Computed values

When BaMg2P2 (P-3m1) (+1.5% biaxial strain in the (0001) plane) is calculated with WC, the electron effective mass is 0.38 m_0.
When Ru<sub>3</sub>Mo (Pm-3m, no. 221) is calculated with PBE, the cell volume per atom is 14.2 A^3/atom.